| formula | symmetry | method | remark | result |
|---|---|---|---|---|
| CrRbF6 | R-3 | r2SCAN+U | the magnetic order is undecided | largest atomic moment 0.87 μB; magnetisation 0.10 T; lead of parallel spins over the best other order 0.0 meV per magnetic atom |
| NbZrTe4 | C2/m | r2SCAN+D4 | the magnetic order is undecided | largest atomic moment 0.24 μB; magnetisation 0.02 T; size of the spin polarisation at Fermi level 18 %; lead of parallel spins over the best other order -1 meV per magnetic atom |